Simulation summary

When gaseous InF3(NHMe2) (name: (dimethylamine)trifluoroindium) is calculated with binary-encounter-Bethe (BEB) theory on G0W0 levels//ωB97X-D3(BJ) (remark: not checked against measurements), the electron energy at the peak of the ionization cross section is 98 eV.

We ran binary-encounter-Bethe (BEB) theory on Hartree-Fock orbitals with an ωB97M-V threshold on gaseous SeMe(tBu) (name: (tert-butyl)(methyl)selenium) (remark: not checked against measurements) and found that its electron energy at the peak of the ionization cross section is 70 eV.

When gaseous SbH2(SiMe3) (name: dihydrido(trimethylsilyl)antimony) is calculated with binary-encounter-Bethe (BEB) theory on G0W0 levels//ωB97X-D3(BJ) (remark: not checked against measurements), the electron energy at the peak of the ionization cross section is 62 eV.

We ran binary-encounter-Bethe (BEB) theory on G0W0 levels//ωB97X-D3(BJ) on gaseous Si(NMe2)2(OiPr) (name: bis(dimethylamido)(isopropoxo)silicon) (remark: not checked against measurements) and found that its electron energy at the peak of the ionization cross section is 74 eV.